Computed values

At the PET-OMAD-S+D3(BJ) (machine-learned potential) level, ordered In<sub>0.25</sub>Al<sub>0.75</sub>N (Pmm2) shows a κ<sub>l</sub>,avg (300 K) of 79.24 W/mK and an average lattice thermal conductivity of the isotopically pure crystal at 300 K of 79.54 W/mK. At the PBEsol level, CaPdCuGa (R3m) shows a direction-averaged resistivity scaling figure of merit (ρ<sub>0λ</sub>) of 10.37 10⁻¹⁶ Ω m², a ρ<sub>0λ</sub> within the basal plane of 8.112 10⁻¹⁶ Ω m², a ρ<sub>0λ</sub> along c of 23.32 10⁻¹⁶ Ω m², a Hill-averaged Poisson ratio of 0.299, a speed of sound (longitudinal, polycrystalline) of 4.059 km/s and a polycrystalline shear wave velocity of 2.174 km/s. At the AM05 level, HfZnNi (I4mm) shows a ΔE<sub>f</sub> of -0.29 eV per atom. According to PET-OMat-S (machine-learned potential), Cd<sub>3</sub>Hg<sub>3</sub>Se<sub>5</sub>Te (P3m1) (under biaxial strain of -0.5% in the (10-10) plane) has an atomic volume of 31.2 Å³ per atom.